Compound  Space group  System  Functional  Remark  Result
Au2SnF8  P-1  holes  r²SCAN with spin–orbit coupling  The undoped crystal's own electrons and holes change the coefficient by 10 μV/K or more up to 10¹⁸ per cm³ at 900 K, and the second set's often at heavier doping and lower temperature too. Those values hang on the gap, and on giving electrons and holes the same relaxation time. r2SCAN usually makes a gap too narrow. HSE06 gives these bands a gap of 3.03 eV; The holes are so heavy that they may hop rather than move in bands, which the calculation assumes  peak thermoelectric power factor per relaxation time at 300 K 4.0 ×10¹⁰ W/(m K² s); peak thermoelectric power factor per relaxation time at 600 K 4.3 ×10¹⁰ W/(m K² s); peak thermoelectric power factor per relaxation time at 900 K 4.1 ×10¹⁰ W/(m K² s)
CrAsTe  P2_13, no. 198  -  r²SCAN and PBEsol+U  signs depend on the cell's orientation  e14 0.06 C m⁻²
manganese vanadium sulfide (Mn2VS4)  P-1, no. 2  -  r2SCAN  -  root-mean-square displacement of Mn along one axis at 0 K 0.047 angstrom; root-mean-square displacement of V along one axis at 0 K 0.045 angstrom; root-mean-square displacement of S along one axis at 0 K 0.050 angstrom
ordered Cd0.2Zn0.8Se  R3m, no. 160  electrons  HSE06 with spin–orbit coupling  -  900 K Seebeck coefficient when doped to 1e+18 carriers per cubic centimeter -381 μV/K; 900 K Seebeck coefficient when doped to 1e+19 carriers per cubic centimeter -194 μV/K; 900 K Seebeck coefficient when doped to 1e+20 carriers per cubic centimeter -62 μV/K
NiO2  R-3m  holes  r²SCAN+U with spin–orbit coupling  The undoped crystal's own electrons and holes change the coefficient by 10 μV/K or more up to 10¹⁸ per cm³ at 900 K, and the second set's often at heavier doping and lower temperature too. Those values hang on the gap, and on giving electrons and holes the same relaxation time. HSE06 gives these bands a gap of 2.56 eV  300 K Seebeck coefficient when doped to 1e+18 carriers per cubic centimeter 785 μV/K; 300 K Seebeck coefficient when doped to 1e+19 carriers per cubic centimeter 586 μV/K; 300 K Seebeck coefficient when doped to 1e+20 carriers per cubic centimeter 388 μV/K; 300 K Seebeck coefficient when doped to 1e+21 carriers per cubic centimeter 192 μV/K
barium tin antimonide (Ba4SnSb4)  P4_2/nmc, no. 137  -  r²SCAN+rVV10  -  r.m.s. amplitude of thermal vibration of Ba along the c-axis at T = 298 K 0.130 angstrom; rms thermal displacement of Ba atoms normal to the c axis at 298 K 0.123 angstrom; r.m.s. amplitude of thermal vibration of Sn along the c-axis at T = 298 K 0.104 angstrom; rms thermal displacement of Sn atoms normal to the c axis at 298 K 0.110 angstrom; r.m.s. amplitude of thermal vibration of Sb along the c-axis at T = 298 K 0.128 angstrom; rms thermal displacement of Sb atoms normal to the c axis at 298 K 0.120 angstrom
Ba2MnNbO6  I4/mmm  -  r²SCAN+U  -  hull distance 1 meV atom⁻¹; ρ_calc 6.39 g/cm^3
Mg4B6O12Se  I-43m  at 600 K  r2SCAN  -  phononic part of the thermal conductivity 6.9 W m-1 K-1; isotopically pure κ_ph 7.0 W m-1 K-1; polycrystalline lattice thermal conductivity (100 nm grain size) 5.0 W m-1 K-1; lattice thermal diffusivity (D_lat) 2.0 mm²/s; C_V 3.42 MJ/(m³ K); heat-capacity-weighted relative anharmonic linewidth (% of phonon frequency) 2.5
calcium palladium oxide (Ca4PdO6)  R-3c, no. 167  holes  HSE06 with spin–orbit coupling  -  300 K Seebeck coefficient when doped to 1e+18 carriers per cubic centimeter 734 μV/K; 300 K Seebeck coefficient when doped to 1e+19 carriers per cubic centimeter 537 μV/K; 300 K Seebeck coefficient when doped to 1e+20 carriers per cubic centimeter 342 μV/K; 300 K Seebeck coefficient when doped to 1e+21 carriers per cubic centimeter 163 μV/K
C6H6CaCl2N2O  Pc, no. 7  electrons  HSE06 with spin–orbit coupling  -  600 K Seebeck coefficient when doped to 1e+18 carriers per cubic centimeter -686 μV/K; 600 K Seebeck coefficient when doped to 1e+19 carriers per cubic centimeter -488 μV/K; 600 K Seebeck coefficient when doped to 1e+20 carriers per cubic centimeter -290 μV/K; 600 K Seebeck coefficient when doped to 1e+21 carriers per cubic centimeter -99 μV/K
Na3MoO3F3  R3, no. 146  -  r2SCAN  -  highest thickness-shear piezoelectric coupling K² 2.9 %; maximum e_31,f 0.17 C m⁻²; highest piezoelectric harvester figure of merit 0.53 GPa
GeSeS  Pmm2, no. 25  T = 600 K  r²SCAN+rVV10  -  frequency at which the normalised accumulated lattice thermal conductivity for 100 nm crystallites reaches 50% 72 1/cm; frequency at which the normalised accumulated lattice thermal conductivity for 100 nm crystallites reaches 90% 141 1/cm
Cu2MgGeTe4  I-42m, no. 121  electrons  r²SCAN with spin–orbit coupling  The undoped crystal's own electrons and holes change the coefficient by 10 μV/K or more up to 10¹⁸ per cm³ at 300 K, up to 10¹⁹ at 600 K and up to 10²⁰ at 900 K, and the second set's often at heavier doping and lower temperature too. Those values hang on the gap, and on giving electrons and holes the same relaxation time. r2SCAN usually makes a gap too narrow. HSE06 gives these bands a gap of 0.71 eV  600 K Seebeck coefficient when doped to 1e+18 carriers per cubic centimeter -66 μV/K; 600 K Seebeck coefficient when doped to 1e+19 carriers per cubic centimeter -239 μV/K; 600 K Seebeck coefficient when doped to 1e+20 carriers per cubic centimeter -154 μV/K; 600 K Seebeck coefficient when doped to 1e+21 carriers per cubic centimeter -68 μV/K
TiSb3S8  R-3m, no. 166  T = 600 K  r²SCAN+rVV10  metallic, and in good metals electrons carry most of the heat; the lattice part leaves out scattering by electrons, so may be too high  a-axis lattice thermal conductivity 3.5 W m-1 K-1; lattice thermal conductivity along [010] 3.5 W m-1 K-1; c-axis phonon thermal conductivity k_ph 0.99 W m-1 K-1
lanthanum aluminum oxide (LaAl3O6)  C2/c, no. 15  holes  r²SCAN with spin–orbit coupling  -  900 K Seebeck coefficient when doped to 1e+18 carriers per cubic centimeter 789 μV/K; 900 K Seebeck coefficient when doped to 1e+19 carriers per cubic centimeter 591 μV/K; 900 K Seebeck coefficient when doped to 1e+20 carriers per cubic centimeter 393 μV/K; 900 K Seebeck coefficient when doped to 1e+21 carriers per cubic centimeter 199 μV/K
Ti8ON7  Fm-3m, no. 225  -  r2SCAN  -  highest phonon frequency ω_max 683 1/cm; average phonon wavenumber 392 1/cm; Θ_D from the first moment of the phonon DOS 752 K; largest frequency gap in the phonon band structure 87 1/cm; ZPVE 72.9 meV atom⁻¹; specific heat at constant volume at 298 K 0.592 J/(g K)